the reaction CHNH* → HCN* + H* on Sc/Si-terminated ScSi(010) (axes c < a < b) | harmonic transition-state theory on optB88-vdW//rev-vdW-DF2 (remark: the same calculation in rev-vdW-DF2 missed its lab check on barriers) | log10(k1/s⁻¹), forward step, T = 200 °C: -0.5 | log10(k1/s⁻¹), forward step, T = 300 °C: 1.9 | log10(k1/s⁻¹), forward step, T = 400 °C: 3.7 | 300 °C reverse rate constant per site at unit coverages, log10(k/s⁻¹): -0.4
SiMe3Cl adsorbed on Si(100)-(2×1), with one F on each dimer atom, intact molecule, surface coverage 0.85 nm^-2 | r²SCAN+rVV10 | minimum non-bonding separation of adsorbate Cl from surface Si: 3.29 Å | largest Si-Cl bond length change upon adsorption: 0.047 Å